HSE06 gives cobalt in an interstitial position (Co_i) in zincblende gallium arsenide (space group F-43m, cubic) (charge +1, spin 1, about Td symmetry, nucleus: As with 4 Ga at 2.47 to 2.49 Å and 1 Co at 2.83 Å, 2.83 Å from the atom with the most spin, mean of 6 alike) (remark: the isotropic part lacks core polarization; in a test radical the isotropic part was over 25% off the all-electron value) an A_iso(⁷⁵As) of 36.4 MHz and a ⁷⁵As anisotropic hyperfine constant b (A∥ = a + 2b) of 1.81 MHz. PBEsol on HSE06 geometries predicts that a beryllium atom occupying a gallium lattice site neighboring an arsenic atom occupying a nitrogen lattice site (Be_Ga–As_N) in α-gallium nitride (charge 0, spin 1/2, about Cs symmetry, nucleus: As with 1 Be at 2.28 Å and 3 Ga at 2.29 to 2.30 Å, part of the defect and with the most spin) (remark: the isotropic part lacks core polarization; in a test radical the isotropic part was over 25% off the all-electron value) has an A_iso(⁷⁵As) of 175 MHz and a ⁷⁵As anisotropic hyperfine constant b (A∥ = a + 2b) of 161 MHz.